[DFT-PBEsol] Al6P5As [C222]: bulk elastic modulus = 84 GPa